- Ag2CeYSe4 [C2/m]: PBE0 net moment 0.1 μB/atom
- rhombohedral graphite (carbon), N substitutional, 3.12% N: rev-vdW-DF2 theoretical gap between filled and empty levels 0.000 eV